Simulation summary

Crystal, Symmetry, System, Method, Remark, Formation energy from the elements [eV/atom], expt.
CuMgPI, R3m, -, PBE+D3(BJ), -, -0.43, -
HfGeW2O10, Pmm2, -, DFT-PBE, doubtful: it includes the strain energy of another functional's geometry, -2.20, -
Nb2VRe, P2/m, -, rev-vdW-DF2, doubtful: it includes the strain energy of another functional's geometry, -0.14, -
ordered AlAs0.5Sb0.5, Ima2, -, RPBE, doubtful: it includes the strain energy of another functional's geometry, -0.32, -
GaBiSe2Te, R3m, -, optB88-vdW, -, -0.30, -
NiFeTl2O4, C2/c, -, PBE+U, -, -0.96, -
TiWV2O8, Pm, -, PW91, -, -2.57, -
Si2CO6, C222, -, AM05, doubtful: it includes the strain energy of another functional's geometry, -1.99, -
CuCoPtMo9, P4mm, -, DFT-PBE, doubtful: it includes the strain energy of another functional's geometry, 0.12, -
LaCeCu2Sn2, P-3m1, -, DFT-PBE, -, -0.54, -
Ni2CoIrSi4, Pm, -, DFT-PBEsol, -, -0.64, -
NiPdPtFe, Pmmm, -, RPBE, doubtful: it includes the strain energy of another functional's geometry, -0.12, -
WSeTe, P-6m2, -, r2SCAN+rVV10, doubtful: it includes the strain energy of another functional's geometry, -0.29, -
6H-SiC, P63mc, started as P63mc, DFT-PBE, doubtful: it includes the strain energy of another functional's geometry, -0.32, "formation enthalpy -65.2 kJ/mol (6H, 298 K)"
TiSi3O8, P-4m2, -, DFT-PBEsol, -, -2.87, -
WSnO5, Cc, -, TPSS, doubtful: it includes the strain energy of another functional's geometry, -1.80, -
PbSnAs2, R3m, -, DFT (LDA), doubtful: it includes the strain energy of another functional's geometry, 0.11, -
Bi2InSb3S9, -, sheet, r2SCAN+rVV10, doubtful: it includes the strain energy of another functional's geometry, -0.39, -
RuAlTi2O6, R3, -, SevenNet-0 (machine-learned potential), -, -2.47, -
ZnRuZrMg, F-43m, -, SevenNet-l3i5 (machine-learned potential), -, -0.26, -
ordered Sr0.5Ca0.5HfO3, P4/mmm, -, DFT-PBE, doubtful, -3.32, -
ordered In0.5Al1.5O3, Cm, -, MACE-MPA-0+D3(BJ) (machine-learned potential), -, -2.62, -
ordered W0.5Mo0.5Se2, P-3m1, -, vdW-DF, doubtful: it includes the strain energy of another functional's geometry, -0.49, -
Sn8Cu3Au5, P2/m, -, SCAN, doubtful: it includes the strain energy of another functional's geometry, -0.16, -